First-principles data

tetragonal ordered Si0.5Sn0.5 [P4_122, #91]
functional: r²SCAN
ΔEf: 0.2 eV atom⁻¹

LuNiC2 [P4/nmm]
functional: r²SCAN+rVV10
ΔEf: -0.4 eV atom⁻¹